Crystal, Symmetry, Case, Theory, Remark, Substitution energy [eV]
Ca-Ga-Al compound Ca2GaAl, #63, "substitutional Pb on the Ga site, site fraction 1/8", MACE-MPA-0 (machine-learned potential), -, 0.30
scandium sulfide Sc4S3, #65, "substitutional Br on the S site (site 1 of 2), site fraction 1/12", LDA, doubtful: it includes the strain energy of another functional's geometry, 2.26
Ga4Al2N3P3, P2, "Zn substituting for Al (site 1 of 2), 1 in 8", PBEsol, doubtful, 1.55
Ca-Sc-Ti-Pt compound CaScTiPt2, #119, "substitutional Ta on the Sc site, site fraction 1/5", PBEsol, -, 1.11